We ran r²SCAN+rVV10 on monoclinic Sr₆TeSe₃S₂ in C2/m (temp. 600 K) and found that its lattice contribution to the thermal conductivity along a within one grain of size 100 nm is 1.6 W/mK, its intragrain lattice thermal conductivity along b for a grain size of 100 nm is 2.0 W/mK and its c-axis lattice thermal conductivity of a single 100 nm grain is 1.8 W/mK.
We ran HSE06+SOC on n-type carriers in orthorhombic MgTeO₃ in Pnma and found that its Seebeck coefficient α for a doping density of 1e+18/cm³ at 600 K is -738 uV/K, its Seebeck coefficient α for a doping density of 1e+19/cm³ at 600 K is -540 uV/K, its Seebeck coefficient α for a doping density of 1e+20/cm³ at 600 K is -342 uV/K and its Seebeck coefficient α for a doping density of 1e+21/cm³ at 600 K is -149 uV/K.
We ran DFT (r2SCAN) on hexagonal AgAuAl₂O₄ (silver gold aluminum oxide) in P6̄m2 (temp. 600 K) and found that its lattice contribution to the thermal conductivity parallel to a is 18 W/mK, its LTC along the b-axis is 18 W/mK and its κ_L along c is 9.9 W/mK.
We ran DFT (r2SCAN) on hexagonal Ba₃MgRu₂O₉ (barium magnesium ruthenium oxide) in P6₃/mmc (temp. 600 K) and found that its lattice contribution to the thermal conductivity along a within one grain of size 100 nm is 1.8 W/mK, its intragrain lattice thermal conductivity along b for a grain size of 100 nm is 1.8 W/mK and its c-axis lattice thermal conductivity of a single 100 nm grain is 1.9 W/mK.